Calculated properties

[PBEsol] Mg₂GeN₂ (P4₂/mbc, #135): G = 79 GPa, elastic modulus = 191 GPa
[r2SCAN+rVV10] ZnCd₂MgO₄ (Imma, #74): G = 68 GPa, elastic modulus = 179 GPa
[r2SCAN+rVV10] SrPd3Cu2 (P6/mmm): G = 53 GPa, elastic modulus = 139 GPa
[r2SCAN] PaSr₂O₄ (Pbam, #55): G = 52 GPa, elastic modulus = 133 GPa